Computed values

Compound	Symmetry	Case	Theory	Remark	Result
SrCaMg<sub>2</sub>O<sub>8</sub>	P-1	-	r²SCAN	-	formation energy from the elements -1.9 eV atom⁻¹
half-Heusler ScPtSb	F-43m	neutral Pt vacancy (V<sub>Pt</sub>), relative to the pure elements, supercell of 24 atoms	rev-vdW-DF2	doubtful: it includes the strain energy of another functional's geometry	defect formation enthalpy ΔH<sub>f</sub> 2.2 eV
Ni<sub>3</sub>Sn<sub>2</sub>	Pnma	(001) facet, 16.4 Å slab	GGA-PBE	-	mean NN distance 2.544 Å; height difference between the highest and lowest nuclei in the film 14.88 Å; minimum interatomic distance 2.445 Å
Sn<sub>2</sub>SiGe<sub>3</sub>	P3m1	In substitutional on Sn (In<sub>Sn</sub>) (next to 4 Sn), 1-in-12 replacement	revPBE	doubtful: it includes the strain energy of another functional's geometry	substitution energy 0.0 eV